Computed values

- Ba2In6Sn (P-3m1), (11-20) surface, 13.5 Å film: SG4 E_vac − EF 3.55 eV